Computed values

Cs2LiAgCl4 (#99)
functional: HSE
optical transition energy (median): 11.37 eV

Ca2Pt3ZnSi4 (P-4m2), neutral Si vacancy (site 3 of 3), 40-atom cell
functional: HSE
N(E) within ~0.4 eV of E_F: 0.303 states/eV per atom

PtPdCu2 (#225), (110) face, 10.5 Å film
functional: r²SCAN
surface energy: 1.70 J m⁻²

RuNi4Al5 (#123), (110) face, 8.3 Å film
functional: GGA-PBEsol
surface energy: 1.92 J m⁻²

ordered NbAs0.5P0.5 (#7), neutral interstitial fluorine (F_i), 32-atom cell
functional: GGA-PBEsol
maximum atomic displacement in the host lattice: 0.179 angstrom

Ti2Al5 (#139), neutral aluminum self-interstitial (Al_i), 35-atom cell
functional: WC
N(E) within ~0.4 eV of E_F: 0.653 states/eV per atom

Sc2Te, slab model of the (100) surface, about 8 Å thick, with In for the outermost Sc
functional: GGA-PBEsol
calculated energy band gap: 0.00 eV

TiMoTaC3 (#12), (010) face, 4.6 Å film
functional: GGA-PBEsol
N(E) within ~0.2 eV of E_F: 0.573 states/eV per atom

KTlO (C2/m), (010) surface, 7.2 Å film
functional: HSE
conduction band minimum below the vacuum level: 1.95 eV

CsFeGaF6 (#149), neutral gallium self-interstitial (Ga_i), 27-atom cell
functional: HSE
remark: doubtful
calculated largest spacing between adjacent energy levels near the Fermi level: 3.044 eV

BaCaZnS3 (Cmcm), neutral Ca vacancy, 36-atom cell
functional: HISS
calculated largest spacing between adjacent energy levels near the Fermi level: 3.002 eV
maximum local spin moment: 0.289 Bohr magnetons

La4GePTe2 (#10), neutral lanthanum-site vacancy (V_La) (next to 1 Ge, 2 P and 3 Te), 32-atom cell
functional: GGA-PBEsol
N(E) within ~0.4 eV of E_F: 0.290 states/eV per atom

In4GaAl2P7 (#44), sulfur incorporated on the phosphorus sublattice (S_P) (site 3 of 7), 1 in 14
functional: optB88-vdW
remark: doubtful: it includes the strain energy of another functional's geometry
energy of substitution: 0.12 eV

rocksalt neptunium arsenide, phosphorus incorporated on the arsenic sublattice (P_As), 1 in 16
functional: LDA
N(E) within ~0.4 eV of E_F: 3.320 states/eV per atom
spin polarisation near the Fermi level: 89.00 %
cell spin magnetic moment: 60.14 Bohr magnetons
maximum local spin moment: 3.335 Bohr magnetons

titanium orthosilicate (#216), neutral silicon-site vacancy (V_Si), 24-atom cell
functional: r²SCAN
remark: doubtful
maximum local spin moment: 0.791 Bohr magnetons

cubic uranium nitride
functional: GGA-PBEsol
bulk modulus K: 238 GPa
expt.: bulk modulus 203 GPa